At the PBEsol ΔSCF on r²SCAN geometries level, the complex formed by a substitutional gallium impurity at the aluminum site and a substitutional hafnium impurity at the aluminum site in alpha-Al2O3 (charge -1, atom: O with 2 Al at 1.77 to 1.78 Å and 1 Hf at 2.03 Å, 2.0 Å from the defect) (remark: such values missed their lab check) shows an O 1s binding energy shift with respect to the pristine bulk of -1.53 eV.

According to HSE06 ΔSCF, an O atom (bonded to 3 Al at 1.78 to 1.84 Å; 2.4 Å from the defect's centre; 5.3 Å into the amorphous Al2O3 from the other interface) at an O vacancy (charge 0; 5.1 Å into the amorphous Al2O3 from the interface) in a stack of amorphous Al2O3 film on amorphous InGaZnO4 (remark: atoms' shifts narrowly missed their lab check; one small model of the interface) has a change in the same atom's O 1s binding energy on introducing the defect of 0.00 eV.

According to LAK ΔSCF on r²SCAN geometries, an O atom (neighbours Ga at 1.81 Å (which has 4 O), Ga at 1.91 Å (4 O), Ga at 2.01 Å (6 O); 3.63 Å from the defect) at an O vacancy (charge 0; the missing O was bonded to 3 Ga; nearest metals Ga at 1.4 Å, Ga at 1.8 Å, Ga at 2.2 Å, Ga at 3.4 Å and Ga at 3.4 Å) in indium gallium oxide (amorphous, 1 In per 5 Ga) (remark: not checked against measurements; a learned potential made the glass) has an O 1s chemical shift in binding energy, referenced to the average of all O sites in the defect-free film of 0.16 eV.

At the LAK ΔSCF on r²SCAN geometries level, an O atom (of a hydroxyl; neighbours Ga at 1.92 Å (which has 4 O), Ga at 1.95 Å (5 O); H at 0.993 Å; 0.99 Å from the defect) at interstitial H (charge +1; as a hydroxyl; nearest metals Ga at 2.3 Å, Ga at 2.4 Å, Ga at 2.7 Å, Ga at 2.9 Å and Ga at 3.0 Å) in amorphous Ga-Zn oxide (Ga:Zn = 5:1) (remark: a learned potential made the glass; without the cell's charged background, about 0.2 eV higher per unit of positive charge) shows an O 1s chemical shift in binding energy, referenced to the average of all O sites in the defect-free film of 1.42 eV.

According to HSE06 ΔSCF, an O atom (bonded to 4 Hf at 2.11 to 2.33 Å; 6.0 Å into the amorphous HfO2 from the interface) in a stack of amorphous HfO2 on amorphous InGa3Zn2O8 (remark: atoms' shifts narrowly missed their lab check; one small model of the interface) has an oxygen 1s binding energy minus its average over the interior of the amorphous HfO2 layer of -0.27 eV.

At the r²SCAN ΔSCF level, an O atom (neighbours In at 2.07 Å (which has 5 O), In at 2.18 Å (6 O), In at 2.18 Å (6 O); 1.93 Å from the defect) at an O vacancy (charge +2; the missing O was bonded to 4 In; nearest metals In at 2.1 Å, In at 2.2 Å, In at 2.5 Å, In at 2.7 Å and In at 3.0 Å) in amorphous oxide with a metal composition of In:Ga:Zn = 10:1:1 (remark: not checked against measurements; a learned potential made the glass; includes a lasting rearrangement of the glass; without the cell's charged background, about 0.2 eV higher per unit of positive charge) shows an O 1s chemical shift in binding energy, referenced to the average of all O sites in the defect-free film of -0.50 eV.

According to r²SCAN ΔSCF on HSE06 geometries, an O atom (bonded to 1 Zn at 1.94 Å, 1 Ga at 1.99 Å and 1 In at 2.19 Å; 3.1 Å from the defect's centre; 2.7 Å into the amorphous In3GaZn2O8 from the interface) at an O vacancy with added N (charge -1; 0.1 Å into the amorphous In3GaZn2O8 from the interface) in a stack of amorphous Al2O3 film on amorphous In3GaZn2O8 (remark: atoms' shifts narrowly missed their lab check; one small model of the interface) has a change in the same atom's O 1s binding energy on introducing the defect of -0.30 eV.

According to HSE06 ΔSCF on r²SCAN geometries, an O atom (neighbours Zn at 1.97 Å (which has 4 O), Ga at 2.02 Å (5 O), Zn at 2.10 Å (5 O), In at 2.16 Å (6 O)) in amorphous oxide with a metal composition of In:Ga:Zn = 1:3:6 (defect-free, melt-quenched sample 5) (remark: not checked against measurements; a learned potential made the glass) has an O 1s chemical shift in binding energy, referenced to the average of all O sites in the defect-free film of -0.50 eV.

At the HSE06 ΔSCF on r²SCAN geometries level, an O atom (neighbours Ga at 1.83 Å (which has 4 O), Zn at 1.95 Å (4 O), Ga at 1.96 Å (3 O); 2.96 Å from the defect) at an O vacancy with one H 2.0 Å away (charge -1; as H on metal; the missing O was bonded to 1 In and 2 Ga; the metals nearest to the vacant site are Ga at 1.5 Å, In at 1.6 Å, Ga at 2.3 Å, Ga at 3.3 Å and Zn at 3.6 Å) in amorphous oxide with a metal composition of In:Ga:Zn = 1:4:1 (remark: not checked against measurements; a learned potential made the glass; metals trap two of the electrons, and in HSE06 such forms are almost never as stable as charge +1; without the cell's charged background, about 0.2 eV higher per unit of positive charge) shows an O 1s chemical shift in binding energy, referenced to the average of all O sites in the defect-free film of 0.26 eV.

At the r²SCAN ΔSCF level, the complex formed by a substitutional hafnium impurity at the yttrium site and a substitutional hafnium impurity at the yttrium site in cubic O3Y2 in Ia-3, cubic (charge 0, on the Y site with 6 O at 2.25 to 2.33 Å, atom: O with 1 Hf at 2.02 Å and 2 Y at 2.24 to 2.30 Å, 2.0 Å from the defect) (remark: such values missed their lab check) shows an O 1s binding energy shift with respect to the pristine bulk of -0.18 eV, an O 1s initial-state CLS vs. defect-free bulk of -0.04 eV and a screening contribution to the O 1s binding-energy shift with respect to the pristine crystal of -0.14 eV.

At the LAK ΔSCF on r²SCAN geometries level, an O atom (of a hydroxyl; neighbours Zn at 2.03 Å (which has 4 O), In at 2.23 Å (5 O), In at 2.24 Å (6 O); H at 0.969 Å; 0.97 Å from the defect) at interstitial H (charge +1; as a hydroxyl; nearest metals Zn at 2.3 Å, In at 2.4 Å, In at 2.6 Å, In at 2.7 Å and In at 3.5 Å) in amorphous oxide with a metal composition of In:Ga:Zn = 3:2:1 (remark: a learned potential made the glass; without the cell's charged background, about 0.2 eV higher per unit of positive charge) shows an O 1s chemical shift in binding energy, referenced to the average of all O sites in the defect-free film of 1.69 eV.

At the HSE06 ΔSCF on r²SCAN geometries level, an O atom (neighbours In at 2.10 Å (which has 5 O), In at 2.15 Å (5 O), In at 2.17 Å (6 O), In at 2.18 Å (6 O)) in In2O3 (amorphous) (defect-free, melt-quenched sample 6) (remark: not checked against measurements; a learned potential made the glass) shows an O 1s chemical shift in binding energy, referenced to the average of all O sites in the defect-free film of 0.38 eV.

At the r²SCAN ΔSCF level, an O atom (neighbours In at 2.07 Å (which has 5 O), In at 2.13 Å (6 O), In at 2.14 Å (5 O)) in indium gallium oxide (amorphous, 3 In per 1 Ga) (defect-free, melt-quenched sample 8) (remark: not checked against measurements; a learned potential made the glass) shows an O 1s chemical shift in binding energy, referenced to the average of all O sites in the defect-free film of -0.26 eV.

At the HSE06 ΔSCF level, an O atom (bonded to 3 Si at 1.81 to 1.84 Å; 0.4 Å from the defect's centre; 2.6 Å into the 4H-SiC from the interface) at a C vacancy (charge 0; 2.2 Å into the 4H-SiC from the interface) in a stack of SiO2/4H-SiC(11-20) interface (remark: atoms' shifts narrowly missed their lab check; one small model of the interface; atoms move off their sites; includes this model's interface dipole) shows an O 1s CLS vs. mean BE inside defect-free a-SiO2 of 0.82 eV.

At the PBEsol ΔSCF on HSE06 geometries level, an O atom (bonded to 3 Al at 1.92 to 2.09 Å and 1 In at 2.04 Å; bonded to the added In; 1.9 Å into the amorphous Al2O3 from the interface) at In on Al's site (charge 0; 2.1 Å into the amorphous Al2O3 from the interface) in a stack of amorphous Al2O3 on amorphous InGaZn4O7 (remark: atoms' shifts narrowly missed their lab check; one small model of the interface) shows a change in the same atom's O 1s binding energy on introducing the defect of -0.11 eV, an O 1s chemical shift due to initial-state effects, relative to the same atom in the defect-free system of 0.21 eV and a final-state contribution to the O 1s core-level shift relative to the same atom without the defect of -0.32 eV.

According to HSE06 ΔSCF on r²SCAN+rVV10 geometries, an O atom (in C7H5CoO2; bonded to C, and to Hf of the surface) of reacted CoCp(CO)2 (turned into C7H7CoNO2 (with NH2 from the slab, on Hf)) on aminated monoclinic HfO2(001), with 3.8 bridging NH2 and 3.8 bridging OH per nm² (coverage 0.95 per nm²) (remark: not checked against measurements; the surface is metastable, as it has a lower form; other products may be lower) has a core-level O 1s binding-energy shift (relative to O bonded to C in gaseous CoCp(CO)2) of -2.04 eV.

According to r²SCAN ΔSCF, an O atom (neighbours Ga at 1.84 Å (which has 4 O), In at 2.11 Å (5 O), In at 2.17 Å (5 O); 2.37 Å from the defect) at an O vacancy holding one H (charge +1; as H on metal; the missing O was bonded to 1 In, 1 Ga and 2 Zn; nearest metals Zn at 1.8 Å, Zn at 1.9 Å, In at 2.2 Å, Ga at 2.3 Å and Zn at 3.4 Å) in amorphous oxide with a metal composition of In:Ga:Zn = 2:1:3 (remark: not checked against measurements; a learned potential made the glass; without the cell's charged background, about 0.2 eV higher per unit of positive charge) has an O 1s chemical shift in binding energy, referenced to the average of all O sites in the defect-free film of 0.37 eV.

At the r²SCAN ΔSCF on r²SCAN+rVV10 geometries level, an O atom (in C8H21HfO4; bonded to C and Hf; one of 3 alike) of reacted Hf(OEt)4 (turned into C8H21HfO4 (with H from the slab, on O)) on hydroxylated α-cristobalite SiO2(101) (single silanols, 4.9 OH/nm²) (surface coverage 0.61 nm⁻²) (remark: not checked against measurements; other products may be lower) shows a core-level O 1s binding-energy shift (relative to O bonded to C and Hf in gaseous Hf(OEt)4, a mean over 4 such atoms) of -0.46 eV, an initial-state part of the O 1s shift (relative to O bonded to C and Hf in gaseous Hf(OEt)4, a mean over 4 such atoms) of 0.14 eV and a final-state (screening) part of the O 1s shift (relative to O bonded to C and Hf in gaseous Hf(OEt)4, a mean over 4 such atoms) of -0.60 eV.

At the r²SCAN ΔSCF on HSE06 geometries level, an O atom (bonded to 1 H at 0.98 Å and 3 In at 2.27 to 2.30 Å; bonded to the added H; 2.8 Å into the bixbyite In2O3 from the interface) at Hf on In's site with added H (charge +2; 3.6 Å into the bixbyite In2O3 from the interface) in a stack of amorphous Al2O3 on bixbyite In2O3(001) (remark: atoms' shifts narrowly missed their lab check; one small model of the interface) shows a change in the same atom's O 1s binding energy on introducing the defect of 2.49 eV.

At the PBEsol ΔSCF on HSE06 geometries level, an O atom (bonded to 3 Al at 1.73 to 1.82 Å; 4.3 Å from the defect's centre; 3.0 Å into the amorphous Al2O3 from the interface) at an O vacancy (charge +1; spin moment 1 μB; 0.5 Å into the amorphous Al2O3 from the interface) in a stack of amorphous ZrO2 on amorphous Al2O3 (remark: atoms' shifts narrowly missed their lab check; one small model of the interface; the mean of any spin-split line) shows a change in the same atom's O 1s binding energy on introducing the defect of 0.00 eV.

According to HSE06 ΔSCF, an O atom (bonded to 1 Ge at 1.75 Å and 1 Hf at 2.10 Å with an angle of 155°; 3.2 Å from the defect's centre; 0.6 Å into the amorphous HfO2 from the interface) at a Ge dangling bond (backed by three Ge) with added F (charge 0; 0.1 Å into the amorphous HfO2 from the interface) in a stack of HfO2 on Ge(001) (remark: atoms' shifts narrowly missed their lab check; one small model of the interface; includes a wider rearrangement of the stack; atoms move off their sites) has an O 1s CLS vs. mean BE inside defect-free a-HfO2 of -0.50 eV.

According to r²SCAN ΔSCF on HSE06 geometries, an O atom (bonded to 2 Si at 1.65 to 1.66 Å with an angle of 145°; 1.7 Å from the defect's centre; 0.1 Å into the Si from the Si/SiO2 interface at the channel's upper face) at a Si dangling bond (backed by two Si and one O) (charge 0; spin moment 1 μB; 0.6 Å into the Si from the Si/SiO2 interface at the channel's upper face) in a stack of HfO2/SiO2 gate stack on Si(001) (remark: atoms' shifts narrowly missed their lab check; one small model of the interface; the mean of any spin-split line; includes this model's interface dipole) has an O 1s core-level shift relative to the mean binding energy inside the defect-free amorphous SiO2 on the channel's upper face of -1.11 eV.

According to HSE06 ΔSCF on r²SCAN geometries, an O atom (of a hydroxyl; neighbours Zn at 1.99 Å (which has 4 O), Ga at 2.01 Å (4 O), Zn at 2.25 Å (4 O); H at 0.992 Å; 0.99 Å from the defect) at interstitial H (charge +1; as a hydroxyl; nearest metals Zn at 2.4 Å, Ga at 2.4 Å, Zn at 2.6 Å, In at 2.7 Å and Ga at 3.3 Å) in amorphous oxide with a metal composition of In:Ga:Zn = 1:1:4 (remark: a learned potential made the glass; includes a lasting rearrangement of the glass; without the cell's charged background, about 0.2 eV higher per unit of positive charge) has an O 1s chemical shift in binding energy, referenced to the average of all O sites in the defect-free film of 1.66 eV.

At the HSE06 ΔSCF on r²SCAN geometries level, an O atom (of a hydroxyl; neighbours Zn at 2.04 Å (which has 4 O), In at 2.19 Å (5 O), In at 2.48 Å (6 O); H at 0.981 Å; 0.98 Å from the defect) at interstitial H (charge -1; as a hydroxyl; nearest metals Zn at 2.6 Å, In at 2.7 Å, In at 3.0 Å, In at 3.1 Å and In at 3.1 Å) in amorphous oxide with a metal composition of In:Ga:Zn = 2:1:1 (remark: a learned potential made the glass; metals trap two of the electrons, and in HSE06 such forms are almost never as stable as charge +1; includes a lasting rearrangement of the glass; without the cell's charged background, about 0.2 eV higher per unit of positive charge) shows an O 1s chemical shift in binding energy, referenced to the average of all O sites in the defect-free film of 1.42 eV.